the (10-1) Sr3MoO6 surface (space group #14) (outermost layer O, subsurface O, O and Sr) was studied in r2SCAN meta-GGA, where its outward shift δz of outer O atoms with respect to mid-slab equals -0.32 Å.
Within r2SCAN meta-GGA, the (110) L12 VCo3 surface (outermost layer half a layer of Co, subsurface VCo) is found to have an outward shift δz of outer Co atoms with respect to mid-slab of -0.11 Å.
the (10-1) Y5HfN6 surface (space group #12) (outermost layer N, subsurface Y5HfN4) was studied in r2SCAN meta-GGA, where its outward shift δz of outer N atoms with respect to mid-slab equals -0.13 Å.
the (001) Hf4CuP surface (space group #124) (outermost layer half a layer of CuP, subsurface 4 Hf) was studied in r2SCAN meta-GGA, where its outward shift δz of outer Cu atoms with respect to mid-slab equals 0.07 Å and its outward shift δz of outer P atoms with respect to mid-slab equals -0.26 Å.
Within r2SCAN+rVV10, the (001) La2Bi surface (space group #139) (outermost layer La, subsurface Bi) is found to have an outward shift δz of outer La atoms with respect to mid-slab of -0.24 Å.
the (100) Dy3Cu4Sn4 surface (space group #71) (outermost layer Dy3Cu4Sn4, subsurface Dy3Cu4Sn4) was studied in r2SCAN meta-GGA, where its outward shift δz of outer Sn atoms with respect to mid-slab equals 0.24 Å and its outward shift δz of outer Cu atoms with respect to mid-slab equals -0.25 Å.
the (100) PtSnS surface (space group #29) (outermost layer SnS, subsurface Pt) was studied in r2SCAN meta-GGA, where its outward shift δz of outer Sn atoms with respect to mid-slab equals -0.17 Å and its outward shift δz of outer S atoms with respect to mid-slab equals -0.04 Å.
the (001) beryllium diphosphide surface (space group #92) (outermost layer BeP, subsurface 2 P) was studied in r2SCAN meta-GGA, where its outward shift δz of outer Be atoms with respect to mid-slab equals -0.38 Å and its outward shift δz of outer P atoms with respect to mid-slab equals 0.14 Å.
the (10-10) ordered Sc1.5Al0.5N surface (space group #194) (outermost layer 0.5 Al (out of ScAl), subsurface Sc (out of ScN), N (out of ScN), ScAl0.5 (out of ScAl) and ScN) was studied in r2SCAN meta-GGA, where its outward shift δz of outer Al atoms with respect to mid-slab equals -0.43 Å.
the (001) LaBN2 surface (space group #2) (outermost layer LaN, subsurface N) was studied in r2SCAN meta-GGA, where its outward shift δz of outer La atoms with respect to mid-slab equals -0.11 Å and its outward shift δz of outer N atoms with respect to mid-slab equals -0.47 Å.
Within r2SCAN meta-GGA, the (10-10) LaPt5 surface (space group #191) (outermost layer half a layer of LaPt, subsurface Pt) is found to have an outward shift δz of outer La atoms with respect to mid-slab of -0.39 Å and an outward shift δz of outer Pt atoms with respect to mid-slab of -0.13 Å.
Within r2SCAN meta-GGA, the (100) surface of WO3 (space group Pbcm) (ending in half a plane of O over W) is found to have an outward shift δz of outer O atoms with respect to mid-slab of 0.13 Å.
Within r2SCAN+rVV10, the (0001) hexagonal GST surface (space group #164) (outermost layer Te, subsurface Ge) is found to have an outward shift δz of outer Te atoms with respect to mid-slab of 0.03 Å.
the (10-1) Ba2YCu5S6 surface (space group #12) (outermost layer Cu, subsurface 2 S) was studied in r2SCAN meta-GGA, where its outward shift δz of outer Cu atoms with respect to mid-slab equals -0.37 Å.
Within r2SCAN+rVV10, the (103) ordered Sn0.2Ge0.8Te surface (space group #71) (outermost layer GeTe, subsurface GeTe and SnTe) is found to have an outward shift δz of outer Ge atoms with respect to mid-slab of -0.28 Å and an outward shift δz of outer Te atoms with respect to mid-slab of -0.03 Å.
Within r2SCAN meta-GGA, the (101) surface of UAsP (space group P4/nmm) (ending in P over As) is found to have an outward shift δz of outer P atoms with respect to mid-slab of -0.08 Å.
Within r2SCAN meta-GGA, the (11-20) Sr7Zr(BO3)6 surface (space group #148) (outermost layer O, subsurface half a layer of Sr and Sr) is found to have an outward shift δz of outer O atoms with respect to mid-slab of -0.13 Å.
the (101) LaRh2B2C surface (space group #139) (outermost layer half a layer of La, subsurface Rh) was studied in r2SCAN meta-GGA, where its outward shift δz of outer La atoms with respect to mid-slab equals -0.26 Å.
Within r2SCAN+rVV10, the (101) ZrSnBi surface (space group #129) (outermost layer Bi, subsurface Sn) is found to have an outward shift δz of outer Bi atoms with respect to mid-slab of -0.22 Å.
Within r2SCAN+U, the (101) WOF3 surface (space group #19) (outermost layer F, subsurface half a layer of F, F, F and W) is found to have an outward shift δz of outer F atoms with respect to mid-slab of -0.06 Å.
Within r2SCAN meta-GGA, the (100) SrMgSi surface (space group #62) (outermost layer Sr, subsurface Mg) is found to have an outward shift δz of outer Sr atoms with respect to mid-slab of -0.19 Å.
Within r2SCAN+U, the (100) Mg4W2O9 surface (space group #15) (outermost layer Mg2O, subsurface 2 O and W2O2) is found to have an outward shift δz of outer Mg atoms with respect to mid-slab of -0.36 Å and an outward shift δz of outer O atoms with respect to mid-slab of -0.03 Å.
Within r2SCAN meta-GGA, the (110) MoSi2-type FeAl2 surface (outermost layer FeAl2, subsurface FeAl2) is found to have an outward shift δz of outer Fe atoms with respect to mid-slab of 0.03 Å and an outward shift δz of outer Al atoms with respect to mid-slab of 0.07 Å.
the (100) Ca2YGaTe5 surface (space group #36) (outermost layer Ca2YGaTe5, subsurface Ca2YGaTe5) was studied in r2SCAN+rVV10, where its outward shift δz of outer Ga atoms with respect to mid-slab equals -0.39 Å, its outward shift δz of outer Ca atoms with respect to mid-slab equals -0.38 Å and its outward shift δz of outer Y atoms with respect to mid-slab equals -0.33 Å.